Calculated properties

Compound, Space group, System, Functional, H displacement from the ideal lattice site [Å]
alpha-aluminum(III) oxide, "R-3c, no. 167", "H(O) defect, charge -2, 1 unpaired electron, H relaxed off the site, like an interstitial beside a vacancy", r2SCAN, 1.25